First-principles data

Formula	Symmetry	Functional	Energy of mixing from Hg2SeTe and Hg2STe in the I-42d structure [meV/atom]
Hg8Se3STe4	C2	optPBE-vdW	0.878